A neutral As vacancy (site 1 of 4) in Ga₄BAs₄Sb (R3m) (40-atom cell, from the pure elements) was studied in r²SCAN, where its energy of formation equals 1.8 eV.
Within MACE-MPA-0 (machine-learned potential), a neutral Na-on-Hg antisite in HgNaF₃ (R3c) (40-atom cell, from the pure elements) is found to have an energy of formation of -2.4 eV.